First-principles data

Calculations on V_O with added F near the a-SiO2/a-InGaZnO4 interface (5.6 Å deep in a-SiO2, measured from interface 1) with HSE06 (remark: one site in one model; not checked against measurements) yield a binding energy of F relative to interstitial F at 3.8 Å into the amorphous SiO2, positive for bound, E_F at the a-InGaZnO4 midgap of 3.29 eV and a binding energy (positive if bound) relative to interstitial F 3.8 Å into the amorphous SiO2, Fermi level at the CBM of amorphous InGaZnO4 of 3.29 eV.